Calculated properties

Ti3TaNb2Ru6 (P-3m1, No. 164), (10-10)-oriented surface, slab thickness = 3.8 Å; HISS (remark: doubtful); electronic DOS in a window of about ±0.2 eV centered on the Fermi energy 0.631 states/eV per atom
Cs2CaCd2O4 (C2/m), N substituting for O (6-fold site), 1 in 12; DFT (LDA) (remark: doubtful: it includes the strain energy of another functional's geometry); substitution energy 5.11 eV
ScGaAl2O6 (P-3m1, No. 164), (10-10)-oriented surface, slab thickness = 10.9 Å; hybrid DFT (HSE06); computed band gap E_g 4.02 eV
Sr2MnTeO6 (I4/m, No. 87); r2SCAN+rVV10 (remark: not the ground state); magnetic moment per atom 0.50 Bohr magnetons per atom
Al5Sb3Se3 (Pmm2, No. 25); optB88-vdW; computed widest gap in the density of states around E_F 0.774 eV; computed E_gap (HOMO-LUMO) 0.774 eV
Ag2SnSTe2 (Cmc21, No. 36), (100)-oriented surface, slab thickness = 19.9 Å; DFT-PBEsol; IP 4.87 eV
Pb4SnSSe4 (I4/m, No. 87); hybrid DFT (HSE06); computed min. direct gap 0.554 eV
ordered InTe0.5S0.5 (Pmn21, No. 31), (110)-oriented surface, slab thickness = 12.5 Å; hybrid DFT (HSE06) (remark: doubtful); computed band gap E_g 1.63 eV
MgVRu2 (P4/mmm, No. 123), (110)-oriented surface, slab thickness = 8.4 Å; HISS; vacuum work function 4.49 eV
FeIr4Zn, thin (110)-oriented layer, around 8 angstroms thick, outermost iron swapped out for manganese; DFT (LDA); computed band gap E_g 0.00 eV
NiPd5Fe2 (I4/mmm, No. 139); EAM (force field); aggregate shear-wave velocity V_S 2.289 km/s; Debye temperature derived from elastic moduli 320.8 K
YHf5N6 (C2/m, No. 12), (010)-oriented surface, slab thickness = 14.5 Å; DFT (r2SCAN); E_surf 3.16 J/m2
Zr2NiAsP (P63/mmc); DFT-PBEsol; incompressibility 163 GPa
Sc2NiGa (P4/mmm, No. 123), (110)-oriented surface, slab thickness = 6.8 Å; DFT (r2SCAN) (remark: doubtful); electronic DOS in a window of about ±0.2 eV centered on the Fermi energy 0.648 states/eV per atom
TiRu6Si5 (Cmmm), (010) surface, 18.7 Å film; r2SCAN+SOC; electronic DOS in a window of about ±0.2 eV centered on the Fermi energy 0.259 states/eV per atom
Zr8Cu (I4/mmm, No. 139); DFT-PBEsol; formation energy per atom 0.04 eV atom⁻¹
ordered AlAs0.25Sb0.75 (P3m1, No. 156), (11-20)-oriented surface, slab thickness = 10.6 Å; HSEsol; computed band gap E_g 1.65 eV
La2Rh4AgAs3 (C222, No. 21); optB88-vdW; electronic DOS in a window of about ±0.4 eV centered on the Fermi energy 0.566 states/eV per atom
ordered TiV2Mo0.5W0.5Si2 (Cm, No. 8); DFT (r2SCAN); aggregate shear-wave velocity V_S 2.738 km/s; Debye temperature derived from elastic moduli 382.6 K
Li2BaMg2Si2 (R-3m, No. 166), (10-10)-oriented surface, slab thickness = 6.5 Å; DFT-PBEsol; vacuum work function 3.17 eV
MgPb2S2Se (P3m1, No. 156), (11-20)-oriented surface, slab thickness = 4.1 Å; HSE03; computed min. direct gap 3.080 eV
Pb4S3Se (Cmmm), neutral O interstitial, 32-atom cell, from the pure elements; hybrid DFT (HSE06) (remark: doubtful: it includes the strain energy of another functional's geometry); E_f -0.17 eV
Rh2CuNiAl2 (Fmm2, No. 42); hybrid DFT (HSE06); computed band gap E_g 0.00 eV
RbP2H3O6 (P-1, No. 2), Si_{P} defect (site 2 of 2), 1/4 substitution; DFT-PBEsol; total magnetization of the cell 1 μ_B; largest single-site spin moment (m_max) 0.103 μ_B